Simulation summary

Q: What does optB88-vdW//rev-vdW-DF2 give for the reaction Ru(acac)2(CO)2* → Ru(acac)2(CO)* + CO* on Ru(0001) precovered with 5.7 NH per nm² (1.59 nm² cell, acac: acetylacetonate) (remark: the same calculation in rev-vdW-DF2 missed its lab check on clean surfaces' barriers; any barrier to entering the layer is left out)?
A: The energy of the transition state relative to the gas-phase reactant is -2.08 eV.

Task: estimate the RPBE//rev-vdW-DF2 result for the reaction SiHF3* → SiHF2* + F* on Mo(110) (remark: the path may rise further; it probably has a faster way to split; only an estimate, as no saddle converged; the top lies below the separated reactants or products).
Answer: energy of the transition state relative to the gas-phase reactant 0.14 eV